First-principles data

## inward diffusion of O at the N-terminated ε-TaN(10-11) surface, 1.2 O atoms/nm², from its most stable site on the surface to that up to 2.15 Å deep
rev-vdW-DF2 results
remark: not checked against measurements
overall activation barrier E_a (not ZPE-corrected): 2.63 eV
ZPE correction to the activation energy: 0.01 eV
kinetic prefactor (300 °C): 4e+12 s⁻¹

## Si-I, Ga at a substitutional site next to Fe in an interstitial position (Ga_Si–Feᵢ), in its lowest form at each charge
DD-r2SCAN results
lowest principal value of the force dipole tensor at defect charge q = 0 (positive when it dilates the crystal): 3.6 eV
intermediate eigenvalue of the elastic dipole tensor in charge state 0 (positive for lattice expansion): 3.6 eV
highest principal component of the elastic dipole tensor, P_max (charge state 0, positive for expansion of the host): 5.1 eV

## amorphous Ta2O5 with 4.7 OH per nm², surface O atom (bonded to Ta, and to Al of the adsorbate; 1.2 Å below the adsorbate-free surface's top heavy atom) beside the adsorbed product of the step O-H* + O-AlMe2* → (O)2AlMe* + CH4 (earlier: AlMe3 monomer binds at O-H and loses Me as CH4), coverage 0.79 per nm²
r2SCAN+rVV10 results
remark: one small patch, and a learned potential made the glass; the surface is metastable, as it has a lower form; the product may have lower forms
bonded O–Ta distance: 1.87 Å
oxygen–aluminum bond distance to the adsorbate: 1.75 Å

## InGaZnO₄ [P2/m], Si incorporated on the Ga sublattice next to a Ga monovacancy (SiGa–VGa), with its cations ordered, net spin 1 μB at charge -1 and 0 μB at charge -2, in a metastable form at charge -1
HISS results
remark: one charge is never the lowest (negative U); from an extrapolated curve; such barriers missed their lab check, and real ones can be far lower
classical thermal barrier for hole capture from the 1D configuration-coordinate model, starting charge state -2: 0.21 eV

## CCCC(C)O on the (001) face of Al/Cu-terminated η2-CuAl in the b < c < a setting
RPBE//rev-vdW-DF2 results
remark: the same calculation in rev-vdW-DF2 missed its lab check; the surface itself rearranges
ΔE_f (vs. CH₄(g), H₂O(g), H₂(g)): 10.53 eV

## zinc blende GaN with Li on 4.17% of the cation sites and Si on 8.33% of the cation sites, stress-free, one quasi-random Ga42Si4Li2N48 cell
r2SCAN results
remark: not checked against measurements
a-axis lattice constant: 4.472 Å

## [Co(CH₂N₅)(CH₃N₅)(OH)(H₂O)₃]⁺(aq), octahedral, singlet, ligand bound by 2 ring N, protonated at ring N; ligand, in any protonation state: 5-aminotetrazolate
B3LYP-D4/C-PCM with no outer waters results
shortest bond length from Co to the ligand's ring N: 1.888 Å
longest bond length from Co to the ligand's ring N: 1.917 Å
Co–O_OH distance: 1.856 Å
minimum Co–O(H2O) bond distance: 1.965 Å
largest Co–O_w bond distance: 1.982 Å

## zinc-blende GaP [F-43m], Cd on Ga's site next to N on P's site, charge -1, atom: Ga with 1 N at 1.99 Å and 3 P at 2.39 to 2.42 Å, 2.0 Å from the defect
r2SCAN results
ground-state Bader charge of Ga: 0.99 e
Δq_Bader(Ga) relative to the pristine bulk: 0.19 e

## wurtzite AlN [P6₃mc], Be incorporated on the Al sublattice next to S incorporated on the N sublattice (BeAl–SN), charge +1, Cs symmetry, local vibrational mode: the only one
HSE06 at r2SCAN's lattice results
remark: may lie within the host's longitudinal optical band
vibrational frequency in the harmonic approximation: 966 cm⁻¹

## Pd on Ta's site in amorphous Ir45Ta55, mean over sites
PBEsol on r2SCAN geometries results
remark: not checked against measurements; a learned potential made the glass; only 1 site gave a value; sites were chosen for an easy hop of the host's atom
binding energy with an adjacent tantalum vacancy, positive when binding is favorable: -0.36 eV
E_m (hop into adjacent Ta vacancy): 0.32 eV

## reaction Cu(dmap)2* → Cu(dmap)* + dmap* on Al-terminated θ-CuAl2(001) precovered with 10.9 O per nm², 1.83 nm² cell, dmap: 1-dimethylamino-2-propoxide
rev-vdW-DF2 results
remark: this method missed its lab check on clean surfaces' barriers; the layer has a lower arrangement that the search missed; the surface itself rearranges; the layer rearranges into a higher form than its reference, and a lower one may exist; the clean surface was searched harder than the layer; it binds differently on the clean surface; the clean surface's cell may differ in width; the clean surface's value is doubtful
transition-state destabilization relative to the clean surface, both energies referenced to the gas (positive = less stable): 1.19 eV

## gas-phase RhF₆···BCl₃ adduct formed prior to ligand exchange to RhClF₅ and BCl₂F, quartet
ωB97M-V//ωB97X-D3(BJ) results
remark: not checked against measurements
H(298 K) − ΣH(free reactants, 298 K): -126.2 kJ mol⁻¹